Calculated properties

When CuCa₄ [Cc] is calculated with HSE06, the DOS within ~0.4 eV of E_F is 0.744 states/eV per atom.
When the (110) face of Ag₄AuBa₅ [P4/mmm] (11.3 Å film) is calculated with r²SCAN+rVV10, the DOS within ~0.2 eV of E_F is 0.992 states/eV per atom.
We ran HSE06 on an I(Br) center in LiBr (lithium bromide) [F4̄3m] (1 in 27) and found that its substitution energy is 0.69 eV.
We ran PBEsol on Pd substituting for Ir (11-fold site) in Sc2Hf2Ir3 [R-3m] (1 in 21) and found that its DOS within ~0.4 eV of E_F is 0.416 states/eV per atom.
When a Co(Pd) center (site 1 of 5) in Pd₁₂Hf₃Mg [P4/mmm] (1 in 24) is calculated with PBEsol, the spin polarization near the Fermi level is -42.45 %, the cell spin magnetic moment is 2.531 Bohr magnetons and the largest local magnetic moment (spin contribution) is 1.871 Bohr magnetons.
We ran PBEsol on C14 YOs2 [P63/mmc] and found that its DOS within ~0.4 eV of E_F is 0.930 states/eV per atom.
When the (110) surface of RhSn4 [I41/acd] (8.9 Å film) is calculated with PBEsol, the surface energy γ is 0.81 J/m2.
When Cd₂AgCu₃Ge₂Se₄Te₄ [P1] is calculated with PBEsol, the formation enthalpy is -0.21 eV per atom.
We ran BEEF-vdW on a neutral C interstitial in VPd6Sb [P4/mmm] (32-atom cell) and found that its DOS within ~0.4 eV of E_F is 0.758 states/eV per atom, its spin polarization near the Fermi level is 36.27 %, its cell spin magnetic moment is 5.713 Bohr magnetons and its largest local magnetic moment (spin contribution) is 1.636 Bohr magnetons.
When the (101) face of Al₄InRh₅ [P4/mmm] (8.7 Å film) is calculated with r²SCAN+D3(BJ)-ATM, the electron work function is 3.81 eV.
We ran r²SCAN+SOC on a neutral Mg vacancy (next to 2 In and 10 Mg) in Mg14InBi [P-6m2] (48-atom cell) (remark: doubtful) and found that its DOS within ~0.4 eV of E_F is 0.370 states/eV per atom.
When a Zr(Ti) center (site 2 of 3) in TaTiO₄ [Cmm2] (1 in 6) is calculated with PBEsol, the substitution energy is -0.43 eV.
We ran r2SCAN on a Ni(V) center (next to 3 C and 3 N) in V₂Zr₄C₃N₃ [P3m1] (1 in 6) and found that its DOS within ~0.4 eV of E_F is 0.342 states/eV per atom.
When BiBa₄Se₂ [I4₁/amd] is calculated with PBEsol, the DOS within ~0.4 eV of E_F is 0.666 states/eV per atom.
We ran HSE06 on a Va(W)⁰ center (next to 2 Nb and 6 W) in Mo₂W₅Nb [C2/m] (24-atom cell, from the pure elements) (remark: doubtful: it includes the strain energy of another functional's geometry) and found that its formation enthalpy is 4.68 eV.
We ran SevenNet-l3i5 (machine-learned potential) on a Va(Nb)⁰ center in Ni₄RhNb [F4̄3m] (24-atom cell, from the pure elements) and found that its formation enthalpy is 3.64 eV.
When a Fe(Nb)⁰ center in a sheet of Nb₂FeS₆ (27-atom cell) is calculated with PBEsol, the vertical distance between the top and bottom atoms is 3.577 angstrom, the average nearest-neighbor outward relaxation at the defect site is -0.148 angstrom and the maximum atomic displacement in the host lattice is 0.397 angstrom.
When Ca2BiSb2 [C2/m] is calculated with PBEsol, the DOS within ~0.4 eV of E_F is 0.427 states/eV per atom.
When V₅Se₄ [I4/m] is calculated with BEEF-vdW, the DOS within ~0.4 eV of E_F is 0.786 states/eV per atom.
We ran TPSSh on a Va(Sc)⁰ center (site 2 of 2) in Ag₃PdSc₃O₈ [C2/m] (30-atom cell) (remark: doubtful: the moment doesn't fit the electron count, so bands are partly filled on this k-mesh) and found that its calculated largest eigenvalue gap in the neighborhood of the Fermi level is 0.286 eV, its calculated energy separation between the highest filled and lowest empty states is 0.000 eV, its cell spin magnetic moment is 2 Bohr magnetons and its largest local magnetic moment (spin contribution) is 0.633 Bohr magnetons.
When a Nᵢ⁰ center in VSr₃N₃ [Cmcm] (28-atom cell, from the pure elements) is calculated with PBEsol, the formation enthalpy is -0.56 eV.
When Al₂Cu₂Ag [P4/mbm] is calculated with PBEsol (remark: without LO-TO splitting), the highest-frequency Γ mode without LO–TO splitting is 342 cm^-1.
When the (100) face of Ga₃In₂As₂Sb₃ [Imm2] (4.3 Å film) is calculated with rev-vdW-DF2 (remark: doubtful: it includes the strain energy of another functional's geometry), the surface energy γ is 0.47 J/m2.
We ran optB88-vdW on the (101) face of RhRuZr₄ [P4/mmm] (15.6 Å film) (remark: doubtful: it includes the strain energy of another functional's geometry) and found that its surface energy γ is 2.09 J/m2.